In5CuTe8 in I-4m2, temperature: 600, bands: hse06, carriers: holes, doping: 19
functional: r2SCAN's bands fitted to HSE06's (with spin-orbit coupling)
band gap of the bands used, in HSE06 with spin-orbit coupling: 0.76 eV

TiZnCu2S4 in I-4
functional: HSE06
net moment: 0.00 μB per atom